Computed values

Formula  System  Functional  Remark  Result
hydroxylated α-cristobalite SiO2(101) (single silanols, 4.9 OH/nm²)  band of the O-H stretch of weakly hydrogen-bonded OH bonded to Si (the highest in wavenumber of 3 such; one mode per cell) at the reacting site after the step Hf-O-H* + TiCl4 → Hf-O-TiCl3* + HCl (earlier: HfCl4 binds at O-H and loses Cl as HCl, then H2O replaces the grafted group's Cl with OH, releasing HCl (three times)), 1.6 nm² cell  r2SCAN+rVV10  the product may have lower forms  mean bond distance of the stretching bonds 0.964 Å; bond-projected interatomic force constant in Cartesian coordinates 49.1 eV/Å²; hydrogen-bonding distance r(H···O) 2.58 Å
a-InZnO (In:Zn = 5:1)  Zn atom (bonded to 5 O; 3.15 Å from the defect) at an O vacancy (charge 0; the missing O was bonded to 2 In and 1 Zn; nearest metals In at 1.2 Å, In at 2.1 Å, Zn at 2.2 Å, Zn at 3.1 Å and In at 3.4 Å)  HSE06 on r2SCAN geometries  such values missed their lab check; a learned potential made the glass; the sign means little, as η is near 1  C_Q(⁶⁷Zn) -9.1 MHz